ordered Ge₁.₅Si₅.₅C [P1, No. 1], neutral Si vacancy (VSi) (site 6 of 11), 32-atom supercell | r2SCAN | average outward displacement of the defect's nearest neighbors: -0.520 angstrom | maximum change in position of a host atom: 1.807 angstrom